Calculations on a Bi atom occupying a S lattice site (Bi(S)) (site 2 of 3) in MoVS3Se (Pmm2, no. 25) (sublattice concentration 1/12) with optB86b-vdW (remark: doubtful: it includes the strain energy of another functional's geometry) yield an energy of substitution of 1.97 eV.